DFT results

| formula | space group | functional | result |
|---|---|---|---|
| Ba$_2$Y(BO$_3$)$_2$Cl | P2$_1$/m, monoclinic | r²SCAN | single-axis rms displacement u$_{rms}$ (Ba, 298 K) 0.099 Å; single-axis rms displacement u$_{rms}$ (Y, 298 K) 0.073 Å; single-axis rms displacement u$_{rms}$ (B, 298 K) 0.084 Å; single-axis rms displacement u$_{rms}$ (O, 298 K) 0.105 Å; single-axis rms displacement u$_{rms}$ (Cl, 298 K) 0.143 Å |
| ErV$_2$Al$_{20}$ intermetallic | Fd$\bar{3}$m, cubic | r²SCAN | single-axis rms displacement u$_{rms}$ (Er, 298 K) 0.088 Å; single-axis rms displacement u$_{rms}$ (V, 298 K) 0.061 Å; single-axis rms displacement u$_{rms}$ (Al, 298 K) 0.089 Å |
| tantalum vanadium silicide Ta$_2$V$_3$Si | P6$_3$/mmc, hexagonal | r²SCAN | single-axis rms displacement u$_{rms}$ (Ta, 298 K) 0.063 Å; single-axis rms displacement u$_{rms}$ (V, 298 K) 0.068 Å; single-axis rms displacement u$_{rms}$ (Si, 298 K) 0.072 Å |
| Sr$_2$CaBN$_3$ | P4/mmm, tetragonal | r²SCAN | single-axis rms displacement u$_{rms}$ (Sr, 298 K) 0.086 Å; single-axis rms displacement u$_{rms}$ (Ca, 298 K) 0.115 Å; single-axis rms displacement u$_{rms}$ (B, 298 K) 0.111 Å; single-axis rms displacement u$_{rms}$ (N, 298 K) 0.122 Å |
| Sr3PBr3 | I4132 | r2SCAN+rVV10 | single-axis rms displacement u$_{rms}$ (Sr, 298 K) 0.118 Å; single-axis rms displacement u$_{rms}$ (P, 298 K) 0.110 Å; single-axis rms displacement u$_{rms}$ (Br, 298 K) 0.138 Å |
| calcium manganese tin oxide CaMnSnO$_4$ | Imma, orthorhombic | r2SCAN+U | single-axis rms displacement u$_{rms}$ (Ca, 298 K) 0.085 Å; single-axis rms displacement u$_{rms}$ (Mn, 298 K) 0.089 Å; single-axis rms displacement u$_{rms}$ (Sn, 298 K) 0.070 Å; single-axis rms displacement u$_{rms}$ (O, 298 K) 0.089 Å |
| barium cadmium sulfide Ba$_2$CdS$_3$ | Pnma, orthorhombic | r2SCAN+rVV10 | single-axis rms displacement u$_{rms}$ (Ba, 298 K) 0.100 Å; single-axis rms displacement u$_{rms}$ (Cd, 298 K) 0.104 Å; single-axis rms displacement u$_{rms}$ (S, 298 K) 0.104 Å |
| MgTiIr$_2$ intermetallic | Fm$\bar{3}$m, cubic | r²SCAN | single-axis rms displacement u$_{rms}$ (Mg, 298 K) 0.065 Å; single-axis rms displacement u$_{rms}$ (Ti, 298 K) 0.058 Å; single-axis rms displacement u$_{rms}$ (Ir, 298 K) 0.054 Å |
| Na$_3$GaB$_4$O$_9$ | P2$_1$/m, monoclinic | r²SCAN | single-axis rms displacement u$_{rms}$ (Na, 298 K) 0.116 Å; single-axis rms displacement u$_{rms}$ (Ga, 298 K) 0.076 Å; single-axis rms displacement u$_{rms}$ (B, 298 K) 0.081 Å; single-axis rms displacement u$_{rms}$ (O, 298 K) 0.090 Å |
| La$_2$Al$_2$GeS$_8$ | Cmc2$_1$, orthorhombic | r²SCAN | single-axis rms displacement u$_{rms}$ (La, 298 K) 0.100 Å; single-axis rms displacement u$_{rms}$ (Al, 298 K) 0.094 Å; single-axis rms displacement u$_{rms}$ (Ge, 298 K) 0.091 Å; single-axis rms displacement u$_{rms}$ (S, 298 K) 0.103 Å |
| La2SiO4Se | Pbcm | r²SCAN | single-axis rms displacement u$_{rms}$ (La, 298 K) 0.084 Å; single-axis rms displacement u$_{rms}$ (Si, 298 K) 0.066 Å; single-axis rms displacement u$_{rms}$ (O, 298 K) 0.083 Å; single-axis rms displacement u$_{rms}$ (Se, 298 K) 0.103 Å |
| monoclinic bismuth scandium oxide | - | r²SCAN | single-axis rms displacement u$_{rms}$ (Bi, 298 K) 0.082 Å; single-axis rms displacement u$_{rms}$ (Sc, 298 K) 0.070 Å; single-axis rms displacement u$_{rms}$ (O, 298 K) 0.096 Å |
| tantalum nitride Ta$_5$N$_6$ | P6$_3$/mcm, hexagonal | r²SCAN | single-axis rms displacement u$_{rms}$ (Ta, 298 K) 0.050 Å; single-axis rms displacement u$_{rms}$ (N, 298 K) 0.058 Å |
| La$_2$MnZnAs$_2$O$_2$ | P$\bar{4}$m2, tetragonal | r²SCAN | single-axis rms displacement u$_{rms}$ (La, 298 K) 0.077 Å; single-axis rms displacement u$_{rms}$ (Mn, 298 K) 0.092 Å; single-axis rms displacement u$_{rms}$ (Zn, 298 K) 0.101 Å; single-axis rms displacement u$_{rms}$ (As, 298 K) 0.088 Å; single-axis rms displacement u$_{rms}$ (O, 298 K) 0.085 Å |
| BaCa2Te3 | P-3m1 | r2SCAN+rVV10 | single-axis rms displacement u$_{rms}$ (Ba, 298 K) 0.107 Å; single-axis rms displacement u$_{rms}$ (Ca, 298 K) 0.111 Å; single-axis rms displacement u$_{rms}$ (Te, 298 K) 0.104 Å |
| monoclinic cobalt(II) metavanadate | - | r2SCAN+U | single-axis rms displacement u$_{rms}$ (Co, 298 K) 0.089 Å; single-axis rms displacement u$_{rms}$ (V, 298 K) 0.073 Å; single-axis rms displacement u$_{rms}$ (O, 298 K) 0.095 Å |
| SrMnPF | P4/nmm, tetragonal | r²SCAN | single-axis rms displacement u$_{rms}$ (Sr, 298 K) 0.089 Å; single-axis rms displacement u$_{rms}$ (Mn, 298 K) 0.084 Å; single-axis rms displacement u$_{rms}$ (P, 298 K) 0.085 Å; single-axis rms displacement u$_{rms}$ (F, 298 K) 0.098 Å |
| potassium copper oxide KCuO | I4/mmm, tetragonal | r²SCAN | single-axis rms displacement u$_{rms}$ (K, 298 K) 0.131 Å; single-axis rms displacement u$_{rms}$ (Cu, 298 K) 0.118 Å; single-axis rms displacement u$_{rms}$ (O, 298 K) 0.123 Å |
| Cu$_3$VTe$_2$Se$_2$ | Cmm2, orthorhombic | r²SCAN | single-axis rms displacement u$_{rms}$ (Cu, 298 K) 0.118 Å; single-axis rms displacement u$_{rms}$ (V, 298 K) 0.087 Å; single-axis rms displacement u$_{rms}$ (Te, 298 K) 0.103 Å; single-axis rms displacement u$_{rms}$ (Se, 298 K) 0.102 Å |
| Ba2Mg3Si4 | C2/m | r²SCAN | single-axis rms displacement u$_{rms}$ (Ba, 298 K) 0.090 Å; single-axis rms displacement u$_{rms}$ (Mg, 298 K) 0.098 Å; single-axis rms displacement u$_{rms}$ (Si, 298 K) 0.090 Å |
| lanthanum palladium oxide La$_5$Pd$_2$O$_{12}$ | C2/m, monoclinic | r²SCAN | single-axis rms displacement u$_{rms}$ (La, 298 K) 0.070 Å; single-axis rms displacement u$_{rms}$ (Pd, 298 K) 0.060 Å; single-axis rms displacement u$_{rms}$ (O, 298 K) 0.083 Å |
| Cs$_2$IrOCl$_5$ | Cmcm, orthorhombic | r2SCAN+rVV10 | single-axis rms displacement u$_{rms}$ (Cs, 298 K) 0.162 Å; single-axis rms displacement u$_{rms}$ (Ir, 298 K) 0.126 Å; single-axis rms displacement u$_{rms}$ (O, 298 K) 0.181 Å; single-axis rms displacement u$_{rms}$ (Cl, 298 K) 0.163 Å |
| AgGeSbO$_5$ | C2/c, monoclinic | r²SCAN | single-axis rms displacement u$_{rms}$ (Ag, 298 K) 0.137 Å; single-axis rms displacement u$_{rms}$ (Ge, 298 K) 0.066 Å; single-axis rms displacement u$_{rms}$ (Sb, 298 K) 0.061 Å; single-axis rms displacement u$_{rms}$ (O, 298 K) 0.092 Å |
| delafossite copper scandium oxide | R$\bar{3}$m, rhombohedral | r²SCAN | single-axis rms displacement u$_{rms}$ (Cu, 298 K) 0.120 Å; single-axis rms displacement u$_{rms}$ (Sc, 298 K) 0.075 Å; single-axis rms displacement u$_{rms}$ (O, 298 K) 0.077 Å |